First-principles data

Within transition-state theory on optB88-vdW//r2SCAN+rVV10, HfCl4 adsorbed on a full inhibitor layer of hexafluoroacetylacetone (enol) (bound by Hhfac → C5HO2F6* + ½ H2; 2.5 per nm²) on bare Ru(0001) (1.57 nm² cell) (remark: not checked against measurements; with estimated vibrations) is found to have a log10 of the rate constant for non-dissociative desorption in s⁻¹ at 150 °C of 12.0 and a log10 of the rate constant for non-dissociative desorption in s⁻¹ at 250 °C of 12.9.
H2 adsorbed on surface-methylated a-SiO2 mimicking SiOCH (per nm²: 2.8 Si-CH3, 1.4 OH) with O-MoOCl3* grafted by reaction of MoOCl4 at O-H* (byproduct HCl) (1.45 nm² supercell) was studied in transition-state theory on ωB97M-V//r2SCAN+rVV10 (remark: not checked against measurements; one patch of a glass that a learned potential made; the reference surface relaxed to a lower form; the slab may have a lower form), where its log10 of the rate constant for non-dissociative desorption in s⁻¹ at 150 °C equals 12.4, its log10 of the rate constant for non-dissociative desorption in s⁻¹ at 250 °C equals 12.4, its log10 of the rate constant for non-dissociative desorption in s⁻¹ at 350 °C equals 12.4 and its log10 of the rate constant for non-dissociative desorption in s⁻¹ at 450 °C equals 12.4.
HfI4 adsorbed on a full inhibitor layer of acetylacetone (enol) (bound by Hacac → C5H7O2* + ½ H2; 2.7 per nm²) on pristine W(110) (1.48 nm² supercell) was studied in transition-state theory on r2SCAN+rVV10 (remark: not checked against measurements; with estimated vibrations), where its log10 of the rate constant for non-dissociative desorption in s⁻¹ at 150 °C equals 12.3.
(cyclopentadienyl)tris(dimethylamido)hafnium adsorbed on a full inhibitor layer of aniline (bound by aniline + OH* → C6H6N* + H2O; 4.2 per nm²), less one molecule per cell, on amorphous HfO2 surface with an OH density of 6.7 nm⁻² (1.19 nm² supercell) was studied in transition-state theory on rev-vdW-DF2//r2SCAN+rVV10 (remark: not checked against measurements; one patch of a glass that a learned potential made; with estimated vibrations), where its log10 of the rate constant for non-dissociative desorption in s⁻¹ at 150 °C equals 11.8.